Calculated properties

1. MoW2TaP4 (P3m1), Hf-on-W substitution (site 1 of 2), substituted fraction x = 1/8: DFT-HSE06 N(E) within ~0.4 eV of EF 0.314 states/eV per atom
2. Ti6CON (P42nm): vdW-DF-C09 N(E) within ~0.4 eV of EF 0.529 states/eV per atom
3. Ti2PBi (P63/mmc), S substituting for P, 1 in 8: HSEsol N(E) within ~0.4 eV of EF 0.328 states/eV per atom
4. Zn2MgBa (R-3m): DFT-PBEsol N(E) within ~0.4 eV of EF 0.734 states/eV per atom, polycrystalline shear modulus in the Voigt-Reuss-Hill approximation 11.79 GPa, modulus of elasticity (Hill average) 31.60 GPa, C11 69.42 GPa, C12 26.68 GPa, C13 16.55 GPa
5. B2 AlIr, Sb-on-Ir substitution, substituted fraction x = 1/16: DFT (LDA) N(E) within ~0.4 eV of EF 0.357 states/eV per atom
6. Bi3Sn3Cu5Au (P3m1), Ni-on-Cu substitution (site 1 of 5), substituted fraction x = 1/15: DFT-PBEsol N(E) within ~0.4 eV of EF 0.400 states/eV per atom
7. disilicon carbide (Si2C) (Cm), N-on-C substitution (site 3 of 4), 12.5% N doping: DFT-r2SCAN N(E) within ~0.4 eV of EF 0.128 states/eV per atom
8. Zn5FeSc6 (C2/m), Y-on-Sc substitution (next to 1 Fe, 6 Sc and 7 Zn), substituted fraction x = 1/12: WC N(E) within ~0.4 eV of EF 0.728 states/eV per atom
9. La5Ag2Sb (I4/mcm): DFT-r2SCAN N(E) within ~0.4 eV of EF 1.191 states/eV per atom
10. Ni3Ti-type Pt3Ti, Zn-on-Pt substitution (site 2 of 2), substituted fraction x = 1/24: DFT-r2SCAN N(E) within ~0.4 eV of EF 0.539 states/eV per atom
11. RuK2Br6 (Fm-3m): DFT (LDA) N(E) within ~0.4 eV of EF 0.546 states/eV per atom, spin polarization near EF -55.79 %, maximum local spin moment 1.377 Bohr magnetons
12. ZrHf7N6 (Pm): HSE03 N(E) within ~0.4 eV of EF 0.277 states/eV per atom
13. Ga7AuLa2 (P-4m2), neutral Ga-on-La antisite, 30-atom supercell: r²SCAN+SOC N(E) within ~0.4 eV of EF 0.295 states/eV per atom
14. PdIrAg6Ru (Imm2): optB88-vdW N(E) within ~0.4 eV of EF 0.731 states/eV per atom, spin polarization near EF -19.25 %, maximum local spin moment 1.391 Bohr magnetons
15. Al2In5N3As4 (R3m): DFT-r2SCAN N(E) within ~0.4 eV of EF 0.071 states/eV per atom
16. Y3Sb2S (P-3m1), Sn substituting for Sb, 1 in 8: N12 N(E) within ~0.4 eV of EF 0.325 states/eV per atom